DFT results

monoclinic HfO<sub>2</sub>(-111) with hydroxyl coverages of 2.3 OH/nm² (terminal) and 2.3 OH/nm² (bridging), reaction O-H* + O-Sn(NMe2)3* → (O)2Sn(NMe2)2* + HNMe2 (later ligand exchange; following O-H* + Sn(NMe2)4 → O-Sn(NMe2)3* + HNMe2; the grafted Sn is bonded to two O of the surface), slab model with a 1.31 nm² lateral cell
functional: rev-vdW-DF2//r2SCAN+rVV10
remark: not checked against measurements; other bonds change too
reaction energy with products at infinite separation: 1.59 eV
ΔE<sub>des</sub> of the gaseous product: 0.98 eV

CH3C(O)CHCCCH* dissociation to CH2C(O)CHCCCH* + H* at the (100) surface of rhodium
functional: optB88-vdW//rev-vdW-DF2
remark: not checked against measurements
reaction energy with each species adsorbed separately: -0.12 eV

CNH<sub>2</sub>(ads) → CNH(ads) + H(ads) on Al/Cu-terminated η2-CuAl(001) in the b < c < a axis setting
functional: rev-vdW-DF2
remark: not checked against measurements
reaction energy with each species adsorbed separately: 0.03 eV

a-ZnSnO<sub>3</sub>, reaction Zn-O + HCl → Zn-Cl + H-O of one molecule with one Zn-O bond, attack on Zn in one ZnO4 unit, breaking a representative 1.93 Å bond to O with 3 Zn and 1 Sn neighbors at 110°, 119° and 126° to that bond
functional: r2SCAN+rVV10
remark: this method missed its lab check on reaction energies; a learned potential made the glass; other bonds change too; the search is unsure in glasses with a metal; the molecule falls apart with no barrier; the attacked bond doesn't fully break; the energy may include a settling of the glass
Δ<sub>r</sub>E relative to the infinitely separated molecule and glass, negative if exoergic: 0.28 eV

β-Si<sub>3</sub>N<sub>4</sub>(0001) terminated with 6.0 NH<sub>2</sub> and 6.0 NH groups per nm², reaction Ta-N-H* + Si2Cl6 → Ta-N-Si(SiCl3)Cl2* + HCl (next cycle's ligand exchange; following N-H* + TaCl5 → N-TaCl4* + HCl and then N-TaCl4* + NH3 → N-TaCl3(NH2)* + HCl and then N-TaCl3(NH2)* + NH3 → N-TaCl2(NH2)2* + HCl and then N-TaCl2(NH2)2* + NH3 → N-TaCl(NH2)3* + HCl and then N-TaCl(NH2)3* + NH3 → N-Ta(NH2)4* + HCl; the grafted Ta is bonded to one NH of the surface; SiCl3 = trichlorosilyl), simulation box cross-sectional area: 1.50 nm2
functional: HSE06-D3(BJ)//r2SCAN+rVV10
remark: not checked against measurements; other bonds change too
E(separated products) − E(separated reactants): -0.54 eV
net energy change for adsorption plus surface reaction, starting from separated reactants and excluding product desorption: -1.61 eV
energy required to desorb the gaseous product: 1.08 eV

a-HfAl<sub>2</sub>O<sub>5</sub>, reaction Hf-O + H2 → Hf-H + H-O of one molecule with one Hf-O bond, 2.07 Å bond (low-product choice), Hf attacked with 7 O neighbours, leaving O with 2 Al and 1 Hf neighbours at 103° and 104° to the bond
functional: r2SCAN on r2SCAN+rVV10 geometries
remark: the same calculation in r2SCAN+rVV10 missed its lab check on reaction energies; a learned potential made the glass; other bonds change too; the search is unsure in glasses with a metal; the attacked bond doesn't fully break
Δ<sub>r</sub>E relative to the infinitely separated molecule and glass, negative if exoergic: 0.64 eV

m-ZrO<sub>2</sub>(001), clean surface, etch step Br2(g) → Br (on 1 O) + Br (on 2 Zr), with the surface's O-Zr and Zr-O formed, and O-Zr and Zr-O parted (Br2 breaking its Br-Br bond), periodic surface cell, 1.07 nm² in area
functional: RPBE//r2SCAN+rVV10
remark: not checked against measurements; the surface is metastable, as it has a lower form
energy of the product relative to the separated reactants: -0.27 eV

a-As<sub>2</sub>Se<sub>3</sub>, reaction As-Se + H2 → As-H + H-Se of one molecule with one As-Se bond, on average for 3 bonds taken as representative
functional: r2SCAN+rVV10
remark: this method missed its lab check on reaction energies; a learned potential made the glass; many such bonds gave no path; at some sites the attacked bond doesn't fully break
Δ<sub>r</sub>E relative to the infinitely separated molecule and glass, negative if exoergic: 0.61 eV

reaction Al(MeCp)Cl* → AlCl* + (MeCp)* on Al-terminated D023-ZrAl3(110)
functional: rev-vdW-DF2
remark: this method puts whole depositions too far uphill
reaction energy with each species adsorbed separately: 0.28 eV

reaction Hf(NH3)CpCl2* → HfCpCl2* + NH3* on Hf/N-terminated HfN(100)
functional: RPBE//rev-vdW-DF2
remark: this method puts whole depositions too far uphill
reaction energy with each species adsorbed separately: -0.87 eV

amorphous organosilicate dielectric (SiCOH) containing one -CH3 group per silicon atom (simulated as Si<sub>22</sub>C<sub>22</sub>O<sub>33</sub>H<sub>66</sub>), reaction Si-O + CH3OH → Si-OCH3 + H-O of one molecule with one Si-O bond, one bond chosen for a low TS, 1.64 Å long, coordination 3 O + 1 C at the attacked Si and 2 Si at the leaving O, angle at that O 127°
functional: PBE0-D3(BJ) on r2SCAN+rVV10 geometries
remark: the same calculation in r2SCAN+rVV10 missed its lab check on reaction energies; the glass is a bond-switching model
Δ<sub>r</sub>E relative to the infinitely separated molecule and glass, negative if exoergic: -0.20 eV

cleavage of hydrogen from surface-bound AlH(CH<sub>3</sub>)<sub>2</sub>Cl, with Al(CH<sub>3</sub>)<sub>2</sub>Cl and H both staying adsorbed, on NiAl(100) terminated by aluminum
functional: RPBE//rev-vdW-DF2
remark: this method puts whole depositions too far uphill; a bond is so stretched that an adsorbate may be little more than its pieces
reaction energy with each species adsorbed separately: -0.15 eV